Simulation summary

Compound	Symmetry	Method	Result
La2ZnBi4	P-4m2	r2SCAN+rVV10	⟨V_Bader⟩(La) 24.1 Å^3; ⟨V_Bader⟩(Zn) 18.1 Å^3; ⟨V_Bader⟩(Bi) 36.6 Å^3
CeAsSe	Pnma	r²SCAN	⟨V_Bader⟩(Ce) 20.3 Å^3; ⟨V_Bader⟩(As) 25.0 Å^3; ⟨V_Bader⟩(Se) 29.7 Å^3
MgAg2Sn	P4/mmm	r²SCAN	⟨V_Bader⟩(Mg) 6.3 Å^3; ⟨V_Bader⟩(Ag) 24.0 Å^3; ⟨V_Bader⟩(Sn) 24.6 Å^3
Fe6GaAl	P4/mmm	r²SCAN	⟨V_Bader⟩(Fe) 12.7 Å^3; ⟨V_Bader⟩(Ga) 13.0 Å^3; ⟨V_Bader⟩(Al) 7.5 Å^3
WNiB2	Pnma	r²SCAN	⟨V_Bader⟩(W) 12.2 Å^3; ⟨V_Bader⟩(Ni) 9.5 Å^3; ⟨V_Bader⟩(B) 7.3 Å^3
Y3NTe3	P21/c	r2SCAN+rVV10	⟨V_Bader⟩(Y) 15.9 Å^3; ⟨V_Bader⟩(N) 17.3 Å^3; ⟨V_Bader⟩(Te) 43.9 Å^3
Sm2CdGe2	P4/mbm	r²SCAN	⟨V_Bader⟩(Sm) 20.2 Å^3; ⟨V_Bader⟩(Cd) 26.1 Å^3; ⟨V_Bader⟩(Ge) 25.4 Å^3
HfPd2Al5	I4/mmm	r²SCAN	⟨V_Bader⟩(Hf) 17.2 Å^3; ⟨V_Bader⟩(Pd) 22.5 Å^3; ⟨V_Bader⟩(Al) 12.5 Å^3
Hg2HfCl5	P-1	r2SCAN+rVV10	⟨V_Bader⟩(Hg) 29.6 Å^3; ⟨V_Bader⟩(Hf) 11.6 Å^3; ⟨V_Bader⟩(Cl) 29.9 Å^3
Sc2CoAuC	P4/mmm	r²SCAN	⟨V_Bader⟩(Sc) 10.4 Å^3; ⟨V_Bader⟩(Co) 14.5 Å^3; ⟨V_Bader⟩(Au) 28.5 Å^3; ⟨V_Bader⟩(C) 12.8 Å^3
1T-Li2MnO2	-	r2SCAN+U	⟨V_Bader⟩(Li) 2.8 Å^3; ⟨V_Bader⟩(Mn) 9.9 Å^3; ⟨V_Bader⟩(O) 15.2 Å^3
Ba2PdZn4Ga3	P-4m2	r²SCAN	⟨V_Bader⟩(Ba) 25.9 Å^3; ⟨V_Bader⟩(Pd) 23.1 Å^3; ⟨V_Bader⟩(Zn) 18.8 Å^3; ⟨V_Bader⟩(Ga) 22.3 Å^3
Ba2PdOsO6	C2/m	r²SCAN	⟨V_Bader⟩(Ba) 22.3 Å^3; ⟨V_Bader⟩(Pd) 16.9 Å^3; ⟨V_Bader⟩(Os) 10.1 Å^3; ⟨V_Bader⟩(O) 12.7 Å^3
BaCa3F8	Pm-3m	r²SCAN	⟨V_Bader⟩(Ba) 22.1 Å^3; ⟨V_Bader⟩(Ca) 11.9 Å^3; ⟨V_Bader⟩(F) 15.1 Å^3
Ca2AsPO7	Cm	r²SCAN	⟨V_Bader⟩(Ca) 12.3 Å^3; ⟨V_Bader⟩(As) 7.4 Å^3; ⟨V_Bader⟩(P) 2.8 Å^3; ⟨V_Bader⟩(O) 16.5 Å^3
Mn6O11F	Cm	r2SCAN+U	⟨V_Bader⟩(Mn) 6.8 Å^3; ⟨V_Bader⟩(O) 11.0 Å^3; ⟨V_Bader⟩(F) 10.3 Å^3
barium gallate (BaGa2O4)	P6322	r²SCAN	⟨V_Bader⟩(Ba) 26.2 Å^3; ⟨V_Bader⟩(Ga) 9.0 Å^3; ⟨V_Bader⟩(O) 16.4 Å^3
RhPtCu	P3m1	r²SCAN	⟨V_Bader⟩(Rh) 14.0 Å^3; ⟨V_Bader⟩(Pt) 16.1 Å^3; ⟨V_Bader⟩(Cu) 11.1 Å^3
Ba3ZnSb2O9	P63/mmc	r²SCAN	⟨V_Bader⟩(Ba) 22.6 Å^3; ⟨V_Bader⟩(Zn) 8.6 Å^3; ⟨V_Bader⟩(Sb) 8.9 Å^3; ⟨V_Bader⟩(O) 13.5 Å^3
CaLaMg10	Pmmm	r²SCAN	⟨V_Bader⟩(Ca) 18.8 Å^3; ⟨V_Bader⟩(La) 31.4 Å^3; ⟨V_Bader⟩(Mg) 18.9 Å^3
Mn2Ge	Pnma	r²SCAN	⟨V_Bader⟩(Mn) 12.8 Å^3; ⟨V_Bader⟩(Ge) 19.4 Å^3
GdMoB4	Pbam	r²SCAN	⟨V_Bader⟩(Gd) 14.6 Å^3; ⟨V_Bader⟩(Mo) 13.2 Å^3; ⟨V_Bader⟩(B) 9.2 Å^3
MoFeAs2	Pmc21	r²SCAN	⟨V_Bader⟩(Mo) 14.5 Å^3; ⟨V_Bader⟩(Fe) 11.2 Å^3; ⟨V_Bader⟩(As) 17.9 Å^3
Ba4RhI2Cl	P2/m	r2SCAN+rVV10	⟨V_Bader⟩(Ba) 31.4 Å^3; ⟨V_Bader⟩(Rh) 41.9 Å^3; ⟨V_Bader⟩(I) 52.2 Å^3; ⟨V_Bader⟩(Cl) 33.9 Å^3